Computed values

Task: estimate the r2SCAN meta-GGA result for half-Heusler PtSbTm.
Answer: root-mean-square displacement of Tm along one axis at 0 K 0.031 Å, root-mean-square displacement of Pt along one axis at 0 K 0.032 Å and root-mean-square displacement of Sb along one axis at 0 K 0.033 Å

Task: estimate the r2SCAN meta-GGA result for MgO4ZnZr (Imma).
Answer: root-mean-square displacement of Mg along one axis at 0 K 0.050 Å, root-mean-square displacement of Zn along one axis at 0 K 0.042 Å, root-mean-square displacement of Zr along one axis at 0 K 0.034 Å and root-mean-square displacement of O along one axis at 0 K 0.053 Å

Q: What does r2SCAN meta-GGA give for GaRhY (Pnma)?
A: The root-mean-square displacement of Y along one axis at 0 K is 0.041 Å, the root-mean-square displacement of Rh along one axis at 0 K is 0.040 Å and the root-mean-square displacement of Ga along one axis at 0 K is 0.044 Å.

Task: estimate the r2SCAN+rVV10 result for Te4Zr (P4/mcc).
Answer: root-mean-square displacement of Zr along one axis at 0 K 0.038 Å and root-mean-square displacement of Te along one axis at 0 K 0.039 Å

Task: estimate the r2SCAN meta-GGA result for Li3O4Ta (P2/c).
Answer: root-mean-square displacement of Li along one axis at 0 K 0.089 Å, root-mean-square displacement of Ta along one axis at 0 K 0.028 Å and root-mean-square displacement of O along one axis at 0 K 0.054 Å

Task: estimate the r2SCAN meta-GGA result for Li4NpO5 (I4/m).
Answer: root-mean-square displacement of Li along one axis at 0 K 0.091 Å, root-mean-square displacement of Np along one axis at 0 K 0.025 Å and root-mean-square displacement of O along one axis at 0 K 0.059 Å

Task: estimate the r2SCAN meta-GGA result for BaCa4Cu2N4 (P4/ncc).
Answer: root-mean-square displacement of Ba along one axis at 0 K 0.042 Å, root-mean-square displacement of Ca along one axis at 0 K 0.048 Å, root-mean-square displacement of Cu along one axis at 0 K 0.044 Å and root-mean-square displacement of N along one axis at 0 K 0.061 Å

Q: What does r2SCAN+rVV10 give for ClCuH3O3Zn (P21/m)?
A: The root-mean-square displacement of Cu along one axis at 0 K is 0.045 Å, the root-mean-square displacement of Zn along one axis at 0 K is 0.047 Å, the root-mean-square displacement of O along one axis at 0 K is 0.059 Å, the root-mean-square displacement of H along one axis at 0 K is 0.138 Å and the root-mean-square displacement of Cl along one axis at 0 K is 0.062 Å.

Q: What does r2SCAN+U give for NiO6Sr3Zn (R-3c)?
A: The root-mean-square displacement of Sr along one axis at 0 K is 0.038 Å, the root-mean-square displacement of Zn along one axis at 0 K is 0.043 Å, the root-mean-square displacement of Ni along one axis at 0 K is 0.033 Å and the root-mean-square displacement of O along one axis at 0 K is 0.056 Å.

Q: What does r2SCAN+U give for MgNi4O8 (R-3m)?
A: The root-mean-square displacement of Mg along one axis at 0 K is 0.050 Å, the root-mean-square displacement of Ni along one axis at 0 K is 0.034 Å and the root-mean-square displacement of O along one axis at 0 K is 0.050 Å.

Task: estimate the r2SCAN meta-GGA result for MgNZr3 (Pm-3m).
Answer: root-mean-square displacement of Mg along one axis at 0 K 0.054 Å, root-mean-square displacement of Zr along one axis at 0 K 0.038 Å and root-mean-square displacement of N along one axis at 0 K 0.054 Å

Q: What does r2SCAN meta-GGA give for AgEuH6Ir (F-43m)?
A: The root-mean-square displacement of Eu along one axis at 0 K is 0.036 Å, the root-mean-square displacement of Ir along one axis at 0 K is 0.033 Å, the root-mean-square displacement of Ag along one axis at 0 K is 0.057 Å and the root-mean-square displacement of H along one axis at 0 K is 0.151 Å.

Q: What does r2SCAN+rVV10 give for CoK2S2 (Ibam)?
A: The root-mean-square displacement of K along one axis at 0 K is 0.064 Å, the root-mean-square displacement of Co along one axis at 0 K is 0.049 Å and the root-mean-square displacement of S along one axis at 0 K is 0.059 Å.

Q: What does r2SCAN meta-GGA give for Mn23C6 (Fm-3m)?
A: The root-mean-square displacement of Mn along one axis at 0 K is 0.039 Å and the root-mean-square displacement of C along one axis at 0 K is 0.059 Å.

Task: estimate the r2SCAN+rVV10 result for Sc2Se3 (P21/m).
Answer: root-mean-square displacement of Sc along one axis at 0 K 0.048 Å and root-mean-square displacement of Se along one axis at 0 K 0.042 Å

Q: What does r2SCAN meta-GGA give for Gd6MoO12 (R-3)?
A: The root-mean-square displacement of Gd along one axis at 0 K is 0.031 Å, the root-mean-square displacement of Mo along one axis at 0 K is 0.031 Å and the root-mean-square displacement of O along one axis at 0 K is 0.057 Å.

Task: estimate the r2SCAN meta-GGA result for ClGdO4S (P21/c).
Answer: root-mean-square displacement of Gd along one axis at 0 K 0.034 Å, root-mean-square displacement of S along one axis at 0 K 0.040 Å, root-mean-square displacement of Cl along one axis at 0 K 0.058 Å and root-mean-square displacement of O along one axis at 0 K 0.062 Å

Q: What does r2SCAN meta-GGA give for Bi2Nb2O9Sr (Cmc21)?
A: The root-mean-square displacement of Sr along one axis at 0 K is 0.039 Å, the root-mean-square displacement of Bi along one axis at 0 K is 0.034 Å, the root-mean-square displacement of Nb along one axis at 0 K is 0.032 Å and the root-mean-square displacement of O along one axis at 0 K is 0.060 Å.

Task: estimate the r2SCAN+rVV10 result for PbCl2-type BaBrCl (Pnma).
Answer: root-mean-square displacement of Ba along one axis at 0 K 0.046 Å, root-mean-square displacement of Br along one axis at 0 K 0.052 Å and root-mean-square displacement of Cl along one axis at 0 K 0.067 Å

Task: estimate the r2SCAN meta-GGA result for Zn2GeSiN4 (I-4).
Answer: root-mean-square displacement of Zn along one axis at 0 K 0.039 Å, root-mean-square displacement of Ge along one axis at 0 K 0.032 Å, root-mean-square displacement of Si along one axis at 0 K 0.038 Å and root-mean-square displacement of N along one axis at 0 K 0.048 Å

Task: estimate the r2SCAN meta-GGA result for IrO6W (P21/c).
Answer: root-mean-square displacement of Ir along one axis at 0 K 0.024 Å, root-mean-square displacement of W along one axis at 0 K 0.028 Å and root-mean-square displacement of O along one axis at 0 K 0.055 Å

Task: estimate the r2SCAN meta-GGA result for FeSiW (F-43m).
Answer: root-mean-square displacement of W along one axis at 0 K 0.025 Å, root-mean-square displacement of Fe along one axis at 0 K 0.033 Å and root-mean-square displacement of Si along one axis at 0 K 0.043 Å

Task: estimate the r2SCAN+U result for MnAs2O4 (P42/mbc).
Answer: root-mean-square displacement of Mn along one axis at 0 K 0.045 Å, root-mean-square displacement of As along one axis at 0 K 0.042 Å and root-mean-square displacement of O along one axis at 0 K 0.063 Å

Q: What does r2SCAN meta-GGA give for Ba2CuGaS4 (P21/m)?
A: The root-mean-square displacement of Ba along one axis at 0 K is 0.042 Å, the root-mean-square displacement of Cu along one axis at 0 K is 0.055 Å, the root-mean-square displacement of Ga along one axis at 0 K is 0.043 Å and the root-mean-square displacement of S along one axis at 0 K is 0.057 Å.